Calculated properties

[optB88-vdW//rev-vdW-DF2] reaction MoO2Cl2(g) + 5 SiH2I2(g) → MoSi2(s) + SiCl2(g) + 2 SiO(g) + 5/2 H2(g) + 5 HI(g) + 5 I(g) (remark: this method missed its lab check, putting depositions too far uphill): electronic contribution to the reaction energy = 13.89 eV, ΔG_rxn (200 °C, each gas at 1 bar) = 8.37 eV, ΔG_rxn (300 °C, each gas at 1 bar) = 7.30 eV, ΔG_rxn (400 °C, each gas at 1 bar) = 6.23 eV
[optB88-vdW//rev-vdW-DF2] reaction Al(CH3CH(CH2)CH3)3(g) + 1/2 [CoCl2]2(g) → Co(s) + Al(CH3CH(CH2)CH3)Cl2(g) + 2 CH3C(CH2)CH3(g) + H2(g) (remark: this method missed its lab check, putting depositions too far uphill): electronic contribution to the reaction energy = -1.45 eV, ΔG_rxn (200 °C, each gas at 1 bar) = -3.41 eV, ΔG_rxn (300 °C, each gas at 1 bar) = -3.76 eV, ΔG_rxn (400 °C, each gas at 1 bar) = -4.11 eV
[optB88-vdW//rev-vdW-DF2] reaction Ir(hfac)(CO)2(g) + 15/4 O2(g) → Ir(s) + 3 CF2O(g) + 4 CO2(g) + 1/2 H2O(g), hfac: hexafluoroacetylacetonate (remark: this method missed its lab check, putting depositions too far uphill): electronic contribution to the reaction energy = -15.97 eV, ΔG_rxn (200 °C, each gas at 1 bar) = -17.94 eV, ΔG_rxn (300 °C, each gas at 1 bar) = -18.34 eV, ΔG_rxn (400 °C, each gas at 1 bar) = -18.74 eV
[r2SCAN+rVV10//rev-vdW-DF2] the reaction Cu(hfac)(cod)(g) + Al(CH3)3(g) → Cu(s) + Al(hfac)(CH3)2(g) + cod(g) + CH3(g), cod: 1,5-cyclooctadiene, hfac: hexafluoroacetylacetonate (remark: this method missed its lab check, putting depositions too far uphill): electronic contribution to the reaction energy = -0.39 eV, ΔG_rxn (200 °C, each gas at 1 bar) = -1.14 eV, ΔG_rxn (300 °C, each gas at 1 bar) = -1.28 eV, ΔG_rxn (400 °C, each gas at 1 bar) = -1.42 eV